Simulation summary

With r²SCAN, we obtain for Mg4AgZn3 in R-3m, #166 a calculated energy band gap of 0.00 eV. With HSE, we obtain for K2Co3O6 in C2, #5 a calculated energy band gap of 2.83 eV. With r²SCAN, we obtain for VRh2Al3 in P4/mmm, #123 a total magnetic moment per atom of 0.00 Bohr magnetons per atom. Calculations on Ta2MoB6 in P6/mmm with r²SCAN yield an electric field gradient V_zz at Ta of 11.4 ×10²¹ V/m², a η_Q(Ta) of 0.01, a modulus of the tantalum nuclear quadrupole coupling e²Qq/h of 877 MHz, a highest NQR transition frequency for Ta of 188 MHz, an electric field gradient V_zz at Mo of 1.49 ×10²¹ V/m² and a η_Q(Mo) of 0.10.